First-principles data

BeAu2I3Br (Cm); r2SCAN meta-GGA (remark: doubtful: this method may have relaxed the cell to another structure than the given one); average electronic part of the relative permittivity: 4.736
ordered Rb$_{0.5}$K$_{0.5}$H (R3m); vdW-DF; lowest zone-center optical phonon frequency (negative if imaginary): 57.03 cm⁻¹